Task: estimate the AM05 result for a neutral bismuth-on-tin antisite defect in In5Sn2Bi4 (P2/m) (33-atom supercell, referenced to the pure elements) (remark: doubtful: it includes the strain energy of another functional's geometry).
Answer: formation energy 0.04 eV

Task: estimate the HSE06 result for a (010) slab of Ta2SnO6 (C2/m) (thickness t = 7.7 Å).
Answer: IP 6.23 eV

Q: What does vdW-DF-cx give for SrWF6 (C2)?
A: The calculated energy gap is 0.00 eV.

Q: What does BLYP give for Cd3Zn4Te7 (R3m) (remark: doubtful: it includes the strain energy of another functional's geometry)?
A: The enthalpy of formation is -0.46 eV per atom.